Simulation summary

wurtzite Si0.5Ge0.5 | r²SCAN | energy relative to the Pmna phase: 22.95 meV atom⁻¹